DFT results

Crystal & Space group & Case & Functional & Result \\
\hline
lead(II) zirconate (PbZrO$_{3}$) & #38 & +2% axial strain along [010] at fixed cross-section & DFT (PBEsol) & electron effective mass m* 0.34 m_e \\
ordered Mg$_{0.5}$Cd$_{0.5}$Cl$_{2}$ & - & free-standing 2D crystal, in-plane uniaxial ε = +4%, ⊥ shortest lattice translation & DFT (PBEsol) & CBM depth below vacuum 3.71 eV \\